Computed values

* 4H-silicon carbide (space group P6_3mc), interstitial Co, most stable configuration of each charge state: HSE06 (remark: not checked against measurements) lowest diagonal component of the elastic dipole tensor in its principal axes, for charge state +1 and a Fermi level at the valence band edge (positive if it swells the crystal) 5.3 eV, P_2 (principal elastic dipole components ordered P_1 ≤ P_2 ≤ P_3, positive = expansive), q = +1, E_F = E_VBM 14.5 eV, largest eigenvalue of the defect force-dipole tensor at charge +1, with the Fermi level at the valence band edge (positive when the defect expands the lattice) 14.5 eV
* amorphous In-Ga-Zn-O (In:Ga:Zn = 4:2:3): HSE06 (remark: a learned potential made the glass) relative contribution of In orbitals to the bottom conduction state 28 %, relative contribution of Ga orbitals to the bottom conduction state 8 %, relative contribution of Zn orbitals to the bottom conduction state 14 %, relative contribution of O orbitals to the bottom conduction state 51 %
* amorphous Al2O3 surface bearing 7.2 OH groups per nm², reaction Si3H8 → SiH(SiH3)2* + H*, 1.11 nm² of surface per supercell: rev-vdW-DF2//r²SCAN+rVV10 (remark: r2SCAN+rVV10 missed its lab check on barriers; a higher saddle may lie on the way; includes a surface proton's move; one patch of a glass that a learned potential made; the slab has a lower form) barrier height measured from the adsorbed state 1.45 eV
* the reaction 1/2 Al(CH3)3(g) + 1/2 [RhCl3]2(g) → Rh(s) + 1/2 AlCl3(g) + 3/2 CH3Cl(g): rev-vdW-DF2 (remark: this method missed its lab check, putting depositions too far uphill) E_elec(products) − E_elec(reactants) -2.93 eV, reaction Gibbs energy at 200 °C with all gaseous species at partial pressures of 1 bar -3.34 eV, reaction Gibbs energy at 300 °C with all gaseous species at partial pressures of 1 bar -3.43 eV, reaction Gibbs energy at 400 °C with all gaseous species at partial pressures of 1 bar -3.51 eV